- ordered Ga$_{0.125}$Al$_{0.875}$N (space group Cm), Ti replacing Al (Ti$_{Al}$), ordered-alloy cell, site 4b, N coordination number 4, mean interatomic distance to these N atoms 1.89 Å: DD-RSH-CAM (remark: this method missed its lab check) highest stable charge 1 e, lowest stable charge -1 e
- cation-codoped polar orthorhombic ZrO$_{2}$ containing Ca (3.12% of cation sites) and Nb (6.25% of cation sites), no applied stress, random alloy modelled by one Zr$_{29}$Nb$_{2}$CaO$_{64}$ SQS, single-domain, axis convention: 1 the longest axis, 3 parallel to P on the fluorite-referenced branch: HSE06 (remark: not checked against measurements) piezoelectric constant d33 -1.5 pm/V, piezoelectric constant d31 -5.8 pm/V, piezoelectric constant d32 -2.6 pm/V, piezoelectric constant d15 -4.4 pm/V, piezoelectric constant d24 8.3 pm/V, piezoelectric constant d33,f of a clamped film (along c) -3.74 pm/V
- cation-codoped polar orthorhombic HfO$_{2}$ containing La (12.5% of cation sites) and W (6.25% of cation sites), fully relaxed, single Hf$_{26}$La$_{4}$W$_{2}$O$_{64}$ SQS: HSE06 mean static permittivity (at fixed strain) 26.6, static permittivity along the long axis a (at fixed strain) 20.3, static permittivity along b (at fixed strain) 31.9, static permittivity along the polar axis c (at fixed strain) 27.5
- 4H-SiC (space group P6$_{3}$mc), pair made of P replacing C and a Si monovacancy (P$_{C}$–V$_{Si}$), h site of Si, k site of C, net magnetization 0 μB in the -1 charge state and 1 μB in the -2 charge state, -2 charge state in a metastable structure: r²SCAN + one-dimensional multiphonon theory with HSE06 coupling (remark: the same atoms are lower as another defect; such values missed their lab check badly, and real capture can be far faster) direct multiphonon capture cross-section at 300 K (electron capture at charge -1) 6e-17 cm²
- Al$_{3}$Ni$_{5}$ (space group Cmmm), no deviation from stoichiometry, axial ratio b/a greater than 1: RPBE + transition-state theory with r²SCAN vibrations (remark: the same calculation in r2SCAN missed its lab check on diffusion in compounds; a lower path may exist) Arrhenius activation energy at 300 °C of the net-transport (not tracer) diffusivity of Al (along c) 2.57 eV, log10 of the net-transport (not tracer) diffusivity of Al in cm²/s at 100 °C (along c) -35.7, log10 of the net-transport (not tracer) diffusivity of Al in cm²/s at 300 °C (along c) -23.6, log10 of the net-transport (not tracer) diffusivity of Al in cm²/s at 400 °C (along c) -20.2
- Cl-terminated Ge(111), reaction SiH2Cl2(g) + Cl* → H* + SiHCl3(g) (exchange with a surface group; the two bonds swap partners) at a surface Ge atom, lateral cell area of 1.25 nm²: r²SCAN+rVV10 zero-point correction to the activation barrier (from the adsorbed state) -0.05 eV, zero-point correction to the transition-state energy (relative to the separated reactants) -0.04 eV, zero-point correction to the adsorption energy before reaction 0.01 eV, zero-point correction to the reaction energy (from the separated reactants to the separated products) -0.01 eV
- the reaction cyclo[CCHCH(O)CHCH]* → CHCH(O)CHCHC* on W(110): RPBE//rev-vdW-DF2 (remark: not checked against measurements) reaction energy (each species adsorbed separately) -0.50 eV
- elementary step CHNH$_{2}$* → NH$_{2}$* + CH* on HfN(100) with mixed Hf/N termination: rev-vdW-DF2 (remark: the program warned about an electronic state) C-N distance in the transition state (breaking bond) 2.05 Å, magnitude of the transition state's imaginary frequency (rigid slab) 412 cm-1, net Bader charge on the adsorbate in the transition state -0.51 e, zero-point correction to the forward barrier -0.07 eV
- dissociation of adsorbed SiClF$_{3}$ into adsorbed SiF$_{3}$ and Cl on the Ni/Si-terminated NiSi(111) surface: harmonic transition-state theory on optB88-vdW//rev-vdW-DF2 (remark: the same calculation in rev-vdW-DF2 missed its lab check on barriers) log10 of the forward rate constant in s⁻¹ (200 °C) 6.8, log10 of the forward rate constant in s⁻¹ (300 °C) 7.7, log10 of the forward rate constant in s⁻¹ (400 °C) 8.4, log10 of the backward rate constant in s⁻¹ (300 °C, per site at unit coverages) -3.4, log10 of the reaction probability per collision from the gas (300 °C) -5.0
- gaseous MoCl4, name: molybdenum tetrachloride: binary-encounter-Bethe (BEB) theory on Hartree-Fock orbitals with an ωB97M-V threshold (remark: not checked against measurements; Hartree-Fock's electronic state may differ from DFT's) peak total electron-impact ionization cross section 15.7 Å², electron energy at the peak of the ionization cross section 74 eV
- isolated neutral Tc–Sn diatomic system, lowest-energy state found, zero impact parameter, as a function of c.m. collision energy: scalar-relativistic LDA (remark: not checked against measurements) distance of closest approach (at 1 eV) 1.891 Å, distance of closest approach (at 3 eV) 1.829 Å, distance of closest approach (at 10 eV) 1.684 Å, distance of closest approach (at 30 eV) 1.476 Å, distance of closest approach (at 100 eV) 1.199 Å, distance of closest approach (at 300 eV) 0.943 Å
- bare RuAl(110), S atom (bonded to 2 O, and to 2 Ru of the surface) of intact adsorbed SO2, coverage 1.00 per nm²: r²SCAN ΔSCF on r²SCAN+rVV10 geometries (remark: not checked against measurements) core-level S 2p3/2 binding-energy shift (relative to S bonded to 2 O in gaseous SO2, after adding the adsorbate-free surface's work function) -5.06 eV, initial-state part of the S 2p3/2 shift (relative to S bonded to 2 O in gaseous SO2, after adding the adsorbate-free surface's work function) -0.66 eV, final-state (screening) part of the S 2p3/2 shift (relative to S bonded to 2 O in gaseous SO2, after adding the adsorbate-free surface's work function) -4.40 eV
- Si-O bond-breaking step in the wet etch of Si(OH)$_{3}$-OHf(OH)$_{3}$ (cluster model of Hf silicate) by aqueous F⁻, associative attack at 1 molar etchant, with 3 more water molecules included explicitly: LC-ωPBE-D3(BJ)/SMD//B3LYP-D4 (remark: this method missed its lab check; the metal has fewer neighbors than in many solids, so may react far more easily than its film; the metal may hold too few waters; forms with a further bridge, which can be much lower, were left out) Gibbs energy barrier at 25 °C (largest rise from the reactants or any minimum reached first) 65.1 kJ/mol, log10 of the Eyring rate per bond in s⁻¹ (25 °C, 1 mol/L of etchant) 1.4
- isolated neutral Rh–Hg diatomic system, lowest-energy state found, zero impact parameter, as a function of c.m. collision energy: scalar-relativistic MP2 (remark: not checked against measurements) distance of closest approach (at 1 eV) 2.094 Å, distance of closest approach (at 3 eV) 1.970 Å, distance of closest approach (at 10 eV) 1.757 Å, distance of closest approach (at 30 eV) 1.522 Å, distance of closest approach (at 100 eV) 1.244 Å
- Cu adatom on free-standing single-layer 1H-MoS$_{2}$ under 4% biaxial tensile strain, with one S vacancy in the top face and one in the bottom face as close as possible: r²SCAN+rVV10 (remark: not checked against measurements; leaving the opening costs more) barrier to pass through the sheet from where it lands 0.83 eV
- sinoite (Si$_{2}$N$_{2}$O), pair made of an O monovacancy and a H interstitial (V$_{O}$–H$_{i}$), charge -1, atom: O with 2 Si at 1.62 to 1.64 Å, 3.4 Å from the defect: PBEsol ΔSCF on r²SCAN geometries (remark: such values missed their lab check) core-level O 1s binding-energy shift (relative to the perfect crystal) -0.72 eV
- Li interstitial in a-Y$_{2}$Si$_{2}$O$_{7}$, charge +1, Fermi level at the gap centre, ⟨lowest-energy site⟩ averaged over the simulation cells: HSE06 on r²SCAN geometries (remark: not checked against measurements; a learned potential made the glass; the glass settled further in some cells) solution energy (against a free Li atom) -3.95 eV
- O-substituted monolayer MoS$_{2}$ (5.7 S replaced per nm², 2 O per replaced S), reaction S(surface) + O2(g) → 2 O(surface) + 1/2 S2(g), A = 1.40 nm² per surface cell: RPBE//r²SCAN+rVV10 (remark: not checked against measurements; a rebuilt layer, which a real surface needn't reach) mean reaction energy (from zero up to this coverage) -1.36 eV
- AlF_ads + H_ads → Al_ads + HF_ads on the (111) surface of molybdenum: rev-vdW-DF2 (remark: this method missed its lab check) activation barrier from the separately adsorbed reactants 2.05 eV
- isolated neutral Ir–Pb diatomic system, lowest-energy state found, zero impact parameter, as a function of c.m. collision energy: scalar-relativistic LDA (remark: not checked against measurements; lacks spin-orbit coupling, which matters here) distance of closest approach (at 1 eV) 1.906 Å, distance of closest approach (at 3 eV) 1.856 Å, distance of closest approach (at 10 eV) 1.730 Å, distance of closest approach (at 30 eV) 1.545 Å, distance of closest approach (at 100 eV) 1.292 Å
- GeF$_{2}$Cl → GeF$_{2}$ + Cl (gas phase): PBE0-D3(BJ)//ωB97X-D3(BJ) (remark: not checked against measurements) bond dissociation energy at 0 K 1.74 eV
- CF$_{3}$C(O)CC(CF)O* → CF$_{2}$C(O)CC(CF)O* + F* on Cu(111): harmonic transition-state theory on rev-vdW-DF2 (remark: this method missed its lab check on barriers) log10 of the forward rate constant in s⁻¹ (200 °C) 4.9, log10 of the forward rate constant in s⁻¹ (300 °C) 6.4, log10 of the forward rate constant in s⁻¹ (400 °C) 7.4, log10 of the backward rate constant in s⁻¹ (300 °C, per site at unit coverages) 10.4
- fluorinated wz-ZnO(10$\bar{1}$0), 11.9 F nm⁻², ligand transfer F* + SOCl2 → Cl* + SOFCl, which hands Cl to a top Zn atom (originally bonded to 4 F and 1 O), A = 1.34 nm² per surface cell: rev-vdW-DF2//r²SCAN+rVV10 (remark: not checked against measurements; the product has a lower form; the surface is metastable, as it has a lower form) reaction energy (from the separated reactants to the separated products) 0.49 eV, desorption energy of the gaseous product 0.49 eV
- a-WO$_{3}$ with 4.1 OH/nm² (W native oxide model), reaction OH* + EtOH → OEt* + H2O (EtOH = ethanol), in-plane cell area 1.46 nm², pressure of the gas 10 Pa: transition-state theory on HSE06-D3(BJ)//r²SCAN+rVV10 (remark: r2SCAN+rVV10 missed its lab check on sticking probabilities; one patch of a glass that a learned potential made) Arrhenius activation energy of the reaction from the adsorbed state (250 °C) 1.32 eV, log10 of the rate constant of the reaction from the adsorbed state in s⁻¹ (250 °C) 0.3, log10 of the reverse rate constant in s⁻¹ (250 °C) 10.1, log10 of the reaction probability per collision (250 °C) -10.3
- methylated amorphous SiO2 (a model of SiOCH), with 2.8 Si-CH3 and 1.4 OH per nm², reaction PH2(tBu) → C4H10P* + H* (by P-H scission, with the H going to the surface's O, opening one of the surface's Si-O bonds; PH2(tBu) = (tert-butyl)phosphine), 1.45 nm² cell: optB88-vdW//r²SCAN+rVV10 (remark: not checked against measurements; one patch of a glass that a learned potential made; the slab may have a lower form) reaction energy (from the separated reactants to the adsorbed products) 1.40 eV
- rutile-type TiO$_{2}$, (110) film strained 25% of the way to the lattice of RhO2, space group Ima2, the ideal rutile cell's axes a ≤ b, single domain at 0 K and fixed strain: PBEsol (remark: the same calculation in r2SCAN+rVV10 missed its lab check; its symmetry isn't settled; undoped rutile TiO2 comes out much too soft) mean static permittivity 1960, static permittivity normal to the film 263, static permittivity along a 328, static permittivity along b 328, static permittivity along c 5210
- diamond cubic Si (space group Fd-3m), Te on Si's site, charge +2: PBEsol distance from Te to Si (the 4 nearest Si) 2.62 Å, stretching force constant between Te and Si (the 4 nearest Si) 4.7 eV/Å²
- Y-substituted polar orthorhombic Hf$_{0.5}$Zr$_{0.5}$O$_{2}$ with Y on 18.8% of cation sites and 4.69% of the O sites vacant to compensate it, no applied stress, random alloy modelled by one Hf$_{13}$Zr$_{13}$Y$_{6}$O$_{61}$ SQS, single-domain, axis convention: 1 the longest axis, 3 parallel to P on the fluorite-referenced branch: r2SCAN (remark: not checked against measurements; the polar phase is strongly distorted; a more distorted form of the stress-free polar phase is lower; functionals disagree widely) piezoelectric constant e33 -0.62 C/m²
- Zn substituting for Sc at the Σ5 (210)[001] symmetric tilt grain boundary in L12 Al3Sc, 0.89 solute atoms per nm²: r2SCAN (remark: not checked against measurements) segregation energy from the same sort of site in bulk Al3Sc (negative if bound) (most stable site) -0.98 eV
- free-standing (101) slab of nonpolar orthorhombic (Pbcn) Hf$_{0.5}$Zr$_{0.5}$O$_{2}$ with 7 cation layers, orientation given in the axes of a 4.9 × 5.7 × 5.2 Å cell, Hf planes alternating with Zr planes, both faces clean: r²SCAN on r²SCAN+rVV10 geometries (remark: not checked against measurements) surface energy (mean of both faces) 1.61 J/m², energy relative to the bulk monoclinic (P21/c) phase 695.2 meV per cation, energy of the crystal that it was cut from relative to the bulk monoclinic (P21/c) phase 107.4 meV per cation, magnitude of the difference between its faces' vacuum levels 0.00 eV
- clean (11$\bar{2}$0) GaN, reaction GeH4(g) → GeH3* + H* (dissociative adsorption; GeH3 goes to the Ga atom and H to the N atom) at two bonded surface atoms (bare Ga and bare N), lateral cell size 1.14 nm²: r²SCAN+rVV10 (remark: this method missed its lab check on barriers) activation barrier (from the adsorbed state) 0.70 eV, transition-state energy (relative to the separated reactants) 0.14 eV, reverse barrier 1.89 eV, overall barrier (largest rise from any state to a later one) 0.70 eV
- InAl7N8 (space group Cm), Zn on In's site, an ordered alloy: DD-RSH-CAM distance from the Zn atom to its nearest neighbour, N (charge +1) 1.91 Å, displacement of the Zn atom from the lattice site (charge +1) 0.13 Å, distance from the Zn atom to its nearest neighbour, N (charge 0) 1.95 Å, displacement of the Zn atom from the lattice site (charge 0) 0.18 Å, distance from the Zn atom to its nearest neighbour, N (charge -1) 2.01 Å, displacement of the Zn atom from the lattice site (charge -1) 0.01 Å